amorphous HfO₂ with an areal OH density of 6.7 groups/nm², reaction O-H* + MoO2Cl2 → O-MoO2Cl* + HCl (first ligand exchange), 1.19 nm² surface cell by rev-vdW-DF2//r2SCAN+rVV10 (remark: not checked against measurements; one patch of a glass that a learned potential made) → E_ads of the unreacted molecule (negative = bound) -1.51 eV, reaction energy from separated reactants to separated products, best site found -0.93 eV